First-principles data

PaPt3 (P63/mmc), (10-13)-oriented surface
functional: r2SCAN meta-GGA
work function Φ: 4.0 eV

AcRhSi3 (C2/m), (101)-oriented surface
functional: r2SCAN meta-GGA
work function Φ: 3.8 eV

SnNb2SeS4 (P-1), (001)-oriented surface
functional: r2SCAN+rVV10
work function Φ: 6.1 eV

Nb12SnSi5C6 (P-62m), (0001)-oriented surface
functional: r2SCAN meta-GGA
work function Φ: 4.7 eV